Rh2Si (Pnma), Si on Rh's site, the 4c Rh site whose nearest neighbor is Si at 2.47 Å | r2SCAN + dilute-defect thermodynamics (remark: not checked against measurements) | effective defect formation energy in the stoichiometric compound at low temperature: 2.81 eV
Si(100)-(2×1), with one F on each dimer atom, etch step F2(g) → F (on a further Si and a further Si) + F (on the site's own Si), with the surface's Si-Si parted (the first reaction of F2 near the Si-Ge back bond of (*Ge)2SiF2; once the site has reacted with 1 F2; Ge in place of three of the site's Si neighbours), 1.18 nm² cell | transition-state theory on HSE06-D3(BJ)//r2SCAN+rVV10 (remark: r2SCAN+rVV10 missed its lab check on barriers; another bond may react more easily; the saddle may be that of another motion) | log10 of the rate per empty site in s⁻¹ for gas-phase reactant at 1 Torr crossing the barrier at 25 °C: 1.3 | log10 of the rate per empty site in s⁻¹ for gas-phase reactant at 1 Torr crossing the barrier at 250 °C: 2.1 | log10 of the rate per empty site in s⁻¹ for gas-phase reactant at 1 Torr crossing the barrier at 600 °C: 2.7
amorphous Si2N2O surface bearing 1.7 NH2 groups, 3.4 OH groups and 3.4 NH groups per square nanometer, etch step (*NH)2(*O)SiF + H2O(g) → (*NH)(*O)SiF(OH) + *NH2 (H2O breaking the Si-N back bond), site: Si, initial bonds (Å): F 1.59, O 1.64, N 1.69, N 1.71, bond broken: 1.71 Å, cell area: 1.18 nm² | HSE06-D3(BJ)//r2SCAN+rVV10 (remark: its edge-sharing tetrahedra may be unusually reactive; one patch of a glass that a learned potential made; one site of one small amorphous model; the surface is metastable, as it has a lower form) | calculated HOMO–LUMO gap of the thin slab with the reaction products adsorbed, including surface states: 5.21 eV
a-InGaZnO4 at a low density of 5.53 g/cm³, O atom (bonded to 2 In and 1 Ga; 2.74 Å from the defect) at interstitial H (charge -1; as H on metal; nearest metals In at 1.8 Å, In at 2.1 Å, Zn at 2.9 Å, In at 3.4 Å and In at 3.5 Å) | HSE06 on r2SCAN geometries (remark: such values missed their lab check; a learned potential made the glass; usually not the lowest form at this charge) | nuclear quadrupole coupling constant C_Q of ¹⁷O: 4.55 MHz
bare TiN(100), reaction [C8H10N]* + Ru(EtCp)2 → EtCp* + [C8H10N]Ru(EtCp)* (Ru(EtCp)2 = bis(ethylcyclopentadienyl)ruthenium) at a full inhibitor layer of N,N-dimethylaniline (bound by PhNMe2 → C8H10N* + ½ H2; 2.2 per nm²), less one molecule per cell,, 1.78 nm² cell, gas at 10 Pa | transition-state theory on optB88-vdW//r2SCAN+rVV10 (remark: not checked against measurements; from a constrained structure, not a true saddle; its electronic state is in doubt; the final products' energy is unknown; with estimated vibrations) | log10 of the net turnover frequency in s⁻¹ at 150 °C, neglecting competing reactions: -51.3 | log10 of the net turnover frequency in s⁻¹ at 250 °C, neglecting competing reactions: -39.3 | log10 of the net turnover frequency in s⁻¹ at 350 °C, neglecting competing reactions: -32.8
hydroxylated m-HfO2(-111) with terminal and bridging OH coverages of 2.3 and 2.3 nm⁻², C atom (bonded to 3 C and Ru; one of 2 alike) of intact adsorbed tricarbonyl(2,3-dimethylbutadiene)ruthenium, θ = 0.76 nm⁻² | HSE06 ΔSCF on r2SCAN+rVV10 geometries (remark: not checked against measurements) | core-level C 1s binding-energy shift (relative to C bonded to 3 C and Ru in gaseous Ru(dmbd)(CO)3): -0.13 eV
ligand-exchange equilibrium [Fe(H2O)6]³⁺ + C5HF6O2⁻ ⇄ [Fe(C5HF6O2)(H2O)4]²⁺ + 2 H2O in aqueous medium, ligand, in any protonation state: hexafluoroacetylacetonate | r2SCAN-D4/SMD//B3LYP-D4 with 12 explicit outer waters (remark: the same calculation in ωB97M-V/SMD missed its lab check; the method's mean absolute error on like measurements is 1.9 log units) | log10 of the association constant at 25 °C: 5.9
Ir(111) slab with a p(2×2) array of O adatoms in threefold fcc positions (¼ monolayer), surface Ir atom (bonded to 9 Ir, and to N of the adsorbate; 1.2 Å below the adsorbate-free surface's top heavy atom) beside reacted pyridine (split into C5H4N (on Ir and O) and H (on Ir)), θ = 0.98 nm⁻² | r2SCAN ΔSCF on r2SCAN+rVV10 geometries (remark: its lab check passed, but had no case like this; other products may be lower) | Fermi-referenced Ir 4f7/2 XPS binding energy calibrated to a single measured peak: 60.59 eV | Ir 4f7/2 CLS relative to the substrate component: -0.22 eV | initial-state component of the Ir 4f7/2 binding energy shift with respect to the substrate line: -0.33 eV | screening component of the substrate-referenced iridium 4f7/2 binding-energy shift: 0.11 eV
otherwise H-covered 4H-SiC(000-1), reaction N2(g) → N2* (addition to dangling bonds; one N atom bonds to each site) at two neighbouring top atoms (bare C and bare C), 0.98 nm² cell | RPBE//r2SCAN+rVV10 (remark: not checked against measurements) | adsorption energy prior to reaction, negative for binding: 0.08 eV | energy change on going from the separated reactants to the product: 0.36 eV
bare α-quartz SiO2(0001), closed by siloxane bridges, reaction BCl3 → BCl2* + Cl* (dissociative adsorption), 1.44 nm² cell | HSE06-D3(BJ)//r2SCAN+rVV10 (remark: not checked against measurements) | adsorption energy prior to reaction (negative values indicate binding): -0.42 eV
an adlayer of (CH3)3CN on Mo(110), 1.12 nm² cell | rev-vdW-DF2 | work function at an adsorbate density of 3.6 nm⁻²: 3.25 eV | layer-averaged Bader charge of the adsorbates at a surface density of 3.6 nm⁻²: -0.97 e
gaseous ZnMe2(OMe2), name: (dimethyl ether)dimethylzinc | binary-encounter-Bethe (BEB) theory on Hartree-Fock orbitals with an ωB97M-V threshold (remark: not checked against measurements) | total cross section for ionization by electron impact at 10 eV: 0.207 Å² | total cross section for ionization by electron impact at 12 eV: 0.689 Å² | total cross section for ionization by electron impact at 15 eV: 2.00 Å² | total cross section for ionization by electron impact at 20 eV: 5.29 Å² | total cross section for ionization by electron impact at 30 eV: 10.4 Å² | total cross section for ionization by electron impact at 50 eV: 14.9 Å²
dissociative (e,2e) reaction of gas-phase TeO2Cl2 leading to neutral TeOCl2 and the O⁺ ion | ωB97M-V//ωB97X-D3(BJ) (remark: not checked against measurements) | thermodynamic energy threshold E_thr at 0 K: 15.68 eV
HfN (#225), vacancy-mediated Ti diffusion, Hf sublattice, paired with V_Hf, rich limits at the elemental references or the onset of spontaneous vacancy formation, other compounds not considered | RPBE on r2SCAN geometries (remark: the same calculation in r2SCAN missed its lab check; diffusion in real samples may be far faster) | diffusion activation energy at the equilibrium vacancy concentration under Hf-rich conditions: 4.58 eV | diffusion activation energy at the equilibrium vacancy concentration under N-rich conditions: 3.82 eV
WSi2, [1-10]-oriented step edge on the (110) face, C11b structure, unreconstructed, one layer high, from the vicinal (3 3 -2) surface with terraces 11.7 Å wide, lowest-energy edge termination in PBEsol at midway chemical potentials, whose least coordinated atom is Si with 5 neighbours, with 1 more Si atom per period than the crystal and its terraces would have | PBEsol (remark: the same calculation in r2SCAN+rVV10 missed its lab check; not converged with the slab's thickness or the k-mesh; the unreconstructed terrace may be unstable against steps) | E_step per period (μ halfway between the pure-element limits): -110 meV | step formation energy β per unit length (chemical potentials halfway between the elemental limits): -24.3 meV/Å | step formation energy per period in the W-rich limit (μ_W of pure W): 225 meV | step formation energy per period in the Si-rich limit (μ_Si of pure Si): -445 meV
beta-Si3N4 (#176), Ir interstitial, lowest-energy configuration for each charge state | HSE06 (remark: not checked against measurements) | (-/0) acceptor level above the valence band: 3.28 eV | pressure coefficient of ε(0/-1) − EV: 1 meV/GPa | shift per unit pressure of the (0/-1) trap depth measured from the conduction band edge, EC − ET: 13 meV/GPa